DFT results

According to r²SCAN+rVV10, Cd₂CuInSe₄ (I-42m, no. 121) has a formation energy of -0.6 eV per atom.
According to HSEsol, Mg3Te2Se (Cc) has a formation energy of -1.1 eV per atom.
At the RPBE level, the (110) face of bcc iron (Im-3m, no. 229) shows an adsorption energy of C by RPBE of 1.30 eV, an adsorption energy of O by RPBE of -0.75 eV and an adsorption energy of C less that of O by RPBE of 2.047 eV.
According to r2SCAN meta-GGA, Rb2Sc2B2TeO10 (P21/c) has a volume of 12 Å³ per atom.
At the r²SCAN+U level, Al₇O₃₂TcW₈ (Cm, no. 8) shows a density of 7.78 g/cm³ and an energy above competing phases of 16 meV/atom.
At the r2SCAN meta-GGA level, the (10-10) face of hexagonal rhenium diboride (P6₃/mmc, no. 194) (remark: on (10−10), nearest to B) shows an energy of CH4's fragments side by side in r2SCAN of -0.92 eV.
According to HSE06 hybrid DFT, S₂Sc₂Te (Fddd, no. 70) has a computed least direct gap of 0.68 eV and a computed band gap with spin-orbit coupling of 0.62 eV.
According to r2SCAN meta-GGA, the (111) face of Pd₃Zn (Pm-3m, no. 221) has a surface energy of 1.4 J/m².
According to r2SCAN meta-GGA, B₂MoNb₂ (P4/mbm, no. 127) has an elongation of the equilibrium shape of 1, a flatness of the equilibrium shape of 1.02, a share of the equilibrium shape on its main form of face of 39 %, a mean surface energy of the equilibrium shape of 3.31 J/m², a formation energy of a 5 nm particle of -0.403 eV per atom and a sphericity of the equilibrium shape of 0.96.
At the r2SCAN meta-GGA level, the (100) face of HfNZr₄ (C2/c, no. 15) shows an adsorption energy of F by r2SCAN of -3.282 eV.
At the r²SCAN+rVV10 level, Li2BaAu (R3m) shows a shear modulus of 12 GPa and a Young's modulus of 31 GPa.
According to HSE06 hybrid DFT, In₂O₅Sn (Cmcm, no. 63) has a magnetic moment of 0.0 μB per atom.
At the strained cells' stresses (r²SCAN+rVV10) level, ordered Mg₀.₅Cd₀.₅SnAs₂ (I-4, no. 82) (temperature: 300, carriers: holes, doping: 19) shows a longitudinal modulus, as AMSET was given it of 90 GPa.
At the HSE06 hybrid DFT level, FeI₄Li₂ (P-42m, no. 111) shows a computed least direct gap of 3.38 eV.
According to r2SCAN meta-GGA, PdY₂Zn₁₆ (R3m, no. 160) has a magnetic moment of 0.0 μB per atom.
According to r2SCAN meta-GGA, BaCsPS₄ (Pnma, no. 62) has a magnetic moment of 0.0 μB per atom.
According to r²SCAN+rVV10, CoAl2O4 (Fd-3m) has a density of 4.46 g/cm³, an energy above competing phases of -5 meV/atom and a cohesive energy of 6.18 eV/atom. As measured, it has a density of 4370 kg/m³, or 4.37 g/cm³ (291 K).
According to DFT (PBEsol), CoNi₃Si₄ (Pm, no. 6) has a shear modulus of 82 GPa and a Young's modulus of 216 GPa.
According to r²SCAN+rVV10, GaNbZr (I4/mmm, no. 139) has a magnetic moment of 0.0 μB per atom.
At the r2SCAN meta-GGA level, the (11-20) face of ordered Mg₀.₇₅Zn₀.₂₅S (P3m1, no. 156) shows a surface energy of 0.6 J/m².
According to r²SCAN (on a learned potential's structures, which DFT didn't relax again where its forces were small, with any size correction from that potential's own relaxations), ErO₁₉Ta₇ (P-6c2, no. 188) has a migration barrier for interstitial H along the easiest path of 0.459 eV.
According to HSE06 hybrid DFT, Lu₂O₄Pd (Cmce, no. 64) has a computed band gap of 2.0 eV.
At the the study of a defect (r²SCAN, against HSE06's band edges) level, Fe on the B site in zinc-blende boron phosphide (F-43m, no. 216) shows a defect's formation energy in mid-gap, under the growth that favours it of 2.86 eV.
At the r2SCAN meta-GGA level, Er2Cu11Ga6 (R-3m) shows a formation energy of -0.3 eV per atom.
According to r²SCAN+rVV10, the (210) surface of TiMo3As4 (Pm) has a surface energy of 1.7 J/m².
At the r²SCAN+U level, the (10-12) face of CrO₆SbTh (P-31c, no. 163) shows an ionization energy of 5.3 eV.
According to r²SCAN+rVV10, Sn3S4 (C2/m) has a bulk modulus of 40 GPa.
At the r2SCAN meta-GGA level, double perovskite LaMgNaO₆W (C2/m, no. 12) shows a formation energy of -2.9 eV per atom.
According to DFT-LDA, the (20-21) face of titanium(II) sulfide (TiS) (P-6m2, no. 187) has a surface energy of 2.0 J/m².
At the r2SCAN meta-GGA level, the (103) face of Ga₅LaNi₂ (Immm, no. 71) (non-spin-polarized) shows a surface energy of 1.1 J/m².
At the DFT (PBEsol) level, orthorhombic molybdenum nickel boride shows a density of 8.96 g/cm³, an energy above competing phases of -23 meV/atom and a states at Fermi level of 0.37 per eV per atom. Measurements on it find a density of 8.4 g/cm³.
At the r²SCAN+rVV10 level, KMgCl3 (Pnma) shows a formation energy of -2.3 eV per atom.